Li3Cu3MnO8 [R-3m]; r2SCAN+U; distance to the convex hull: 61 meV/atom; ρ: 4.76 g cm⁻³
NaBiW2O8 [I-4]; r²SCAN; Pugh's ductility index (B/G): 2.50; longitudinal speed of sound: 4.01 km/s; S-wave velocity VS: 2.05 km/s; average acoustic velocity: 2.29 km/s; ΘD: 289 K; minimum lattice thermal conductivity κ_min: 0.81 W/(m K)
C20H19NO4S [P1]; r2SCAN+rVV10; shortest C–H bond length: 1.08 angstrom; shortest C–O bond length: 1.21 angstrom; minimum C–C interatomic distance: 1.38 angstrom; shortest C–N bond length: 1.38 angstrom; shortest C–S bond length: 1.80 angstrom
Rh2CuSi [P4/mmm]; r²SCAN; DOS at the Fermi level: 0.37 per eV per atom
TlYGeSe3 [P21/m]; r2SCAN+rVV10; number of 4p electrons per germanium atom in filled states: 2.1; number of 4p electrons per selenium atom in filled states: 4.5; band center ε_4p − E_VBM of occupied Se states: -2.49 eV
SrCaAl2 [Amm2]; r²SCAN; avg. Bader vol. (Sr): 23.2 Å^3; avg. Bader vol. (Ca): 18.1 Å^3; avg. Bader vol. (Al): 42.1 Å^3
RbPbPaO5 [C2/c]; r²SCAN; computed energy gap: 1.86 eV
SrPtZn2Ga [Imm2]; r²SCAN; main component Vzz of the EFG tensor at Sr: -2.30 ×10²¹ V/m²; Sr-site field-gradient asymmetry parameter: 0.33; abs(CQ) for Sr: 17.0 MHz; highest-frequency Sr NQR line: 2.81 MHz; main component Vzz of the EFG tensor at Ga: -2.49 ×10²¹ V/m²; Ga-site field-gradient asymmetry parameter: 0.54
CuGeO3 [C2/m]; r2SCAN+rVV10; mh* along b: 2.6 m0; a-axis hole effective mass: 4.9 m0; hole effective mass mh* normal to the (001) plane: 49 m0
4M-yttrium fluoroselenide; r²SCAN; number of 4d electrons per yttrium atom in filled states: 1.4; band center ε_4d − E_VBM of occupied Y states: -3.57 eV; number of 4p electrons per selenium atom in filled states: 4.8; band center ε_4p − E_VBM of occupied Se states: -1.64 eV; number of 2p electrons per fluorine atom in filled states: 5.6; band center ε_2p − E_VBM of occupied F states: -5.69 eV
BaAl2Te4 [I4/m]; r2SCAN+rVV10; formation enthalpy: -0.99 eV atom⁻¹
Ag2SnTeS2 [Cmc21]; r2SCAN+rVV10 shifted to the HSE06 gap; long-wavelength refractive index: 2.88; high-frequency dielectric constant: 8.30; n at 589 nm: 3.26; Δn (long-wavelength limit): 0.135; birefringence (λ = 589 nm): 0.093; direct absorption edge (α = 1 μm⁻¹): 1.13 eV
Ni3PdN [Cmmm]; r²SCAN; magnetic moment: 0.19 μ_B/atom
Cs3Bi2Br9 [P-3m1]; r2SCAN+rVV10; Pugh's ductility index (B/G): 1.91; longitudinal speed of sound: 2.35 km/s; S-wave velocity VS: 1.31 km/s; average acoustic velocity: 1.46 km/s; ΘD: 129 K; minimum lattice thermal conductivity κ_min: 0.25 W/(m K)
Y3As2Se [Immm]; r²SCAN; main component Vzz of the EFG tensor at As: 0.88 ×10²¹ V/m²; As-site field-gradient asymmetry parameter: 0.81; abs(CQ) for As: 6.62 MHz; highest-frequency As NQR line: 3.65 MHz; main component Vzz of the EFG tensor at Se: -1.78 ×10²¹ V/m²; Se-site field-gradient asymmetry parameter: 0.54
Na4CoAuO5 [Cmcm]; r2SCAN+U; shortest Co–O bond length: 1.75 angstrom; shortest Au–O bond length: 2.00 angstrom; shortest Na–O bond length: 2.28 angstrom